DFT results

At the TM level, a vanadium substitutional on Nb (site 2 of 2) in TaNb2N3 [Imm2] (1-in-8 replacement) shows an electronic DOS in a window of about ±0.4 eV centered on the Fermi energy of 0.125 states/eV per atom.
According to DFT-PBEsol, Hf substituting for Ta (13-fold site) in Ta3Mn [P4/mmm] (1 in 24) has an electronic DOS in a window of about ±0.4 eV centered on the Fermi energy of 0.763 states/eV per atom.
According to SCAN+rVV10, La7Bi2SbN2 [I4/mmm] has an electronic DOS in a window of about ±0.4 eV centered on the Fermi energy of 0.725 states/eV per atom.
At the DFT-HSE06 level, a Pb substitutional on In (PbIn) in La6In2NF [Fm-3m] (1-in-8 replacement) shows an electronic DOS in a window of about ±0.4 eV centered on the Fermi energy of 0.565 states/eV per atom.
At the SOGGA11 level, Ni2AuSn4 [C2/m] shows an electronic DOS in a window of about ±0.4 eV centered on the Fermi energy of 0.365 states/eV per atom.
According to DFT-PBEsol, a Ta substitutional on Sc (TaSc) (13-fold site) in Sc5P4O [I4] (with 20% tantalum) has an electronic DOS in a window of about ±0.4 eV centered on the Fermi energy of 0.464 states/eV per atom.
At the DFT-r2SCAN level, an Al substitutional on Si (AlSi) in Y2Cu3Si [Pmm2] (1-in-4 replacement) shows an electronic DOS in a window of about ±0.4 eV centered on the Fermi energy of 0.539 states/eV per atom.
At the DFT-r2SCAN level, CaRh2GeP [I4mm] shows an electronic DOS in a window of about ±0.4 eV centered on the Fermi energy of 0.467 states/eV per atom.
According to DFT-PBEsol, a neutral vacancy on the Rh sublattice (VRh) (site 2 of 4) in ordered Sr0.75Ca0.25Rh2 [Cm] (36 atoms per supercell) (remark: doubtful: the average over energy may be far from the value at the Fermi level itself, and can even change the other way) has an electronic DOS in a window of about ±0.4 eV centered on the Fermi energy of 1.105 states/eV per atom.
According to DFT-HSE06, a Li substitutional on Pd (LiPd) (next to 7 In, 6 Pd and 1 Zn) in Pd6ZnIn5 [C2/m] (1-in-12 replacement) has an electronic DOS in a window of about ±0.4 eV centered on the Fermi energy of 0.258 states/eV per atom.
According to DFT-HSE06, a neutral vacancy on the Ir sublattice (VIr) in HfIrRhSn [I-4m2] (32 atoms per supercell) (remark: doubtful: the average over energy may be far from the value at the Fermi level itself, and can even change the other way) has an electronic DOS in a window of about ±0.4 eV centered on the Fermi energy of 0.188 states/eV per atom.
According to DFT-PBEsol, a Ta substitutional on Zr (TaZr) (next to 6 P) in Zr4P3S [R-3m] (1-in-16 replacement) (remark: doubtful: the cells may differ in a second way, such as a distortion that only some of them made, so their differences needn't come from the stated change) has an electronic DOS in a window of about ±0.4 eV centered on the Fermi energy of 0.445 states/eV per atom.
According to DFT-PBEsol, Sr3MgAl8 [R3m] has an electronic DOS in a window of about ±0.4 eV centered on the Fermi energy of 0.550 states/eV per atom.
At the HSE06+D3(BJ) level, Mo3VS4Te4 [Pm] shows an electronic DOS in a window of about ±0.4 eV centered on the Fermi energy of 0.223 states/eV per atom.
At the BEEF-vdW level, Mn2Fe2PdNi5 [Pmmm] shows an electronic DOS in a window of about ±0.4 eV centered on the Fermi energy of 1.021 states/eV per atom, a spin polarization near EF of -23.27 % and a largest single-site spin moment (m_max) of 3.458 μB.
At the DFT-PBEsol level, a Mn substitutional on Co (MnCo) (site 1 of 2) in FeCo3Ni12 [P4/mmm] (with 8.33% manganese) shows an electronic DOS in a window of about ±0.4 eV centered on the Fermi energy of 1.242 states/eV per atom, a spin polarization near EF of -69.11 %, a net spin magnetic moment per cell of 64.51 μB and a largest single-site spin moment (m_max) of 3.177 μB.